{"formula": "PrPd₂Al₃", "sg": "P6/mmm", "case": "(11-20)-oriented surface", "xc": "r²SCAN", "surface energy γ [J/m2]": 1.5}
{"formula": "ordered PdBr₀.₅Cl₁.₅", "sg": "P1", "case": "temperature: 300, bands: hse06, carriers: holes, doping: 19", "xc": "derived from HSE06 and from r2SCAN's bands fitted to HSE06's (with spin-orbit coupling)", "computed Eg (with SOC) [eV]": 1.86}
{"formula": "NbReSe4", "sg": "Pmma", "xc": "optB86b-vdW", "V/N [Å^3/atom]": 21}
{"formula": "Y₂CF₂", "sg": "P-3m1", "xc": "r²SCAN", "V/N [Å^3/atom]": 15}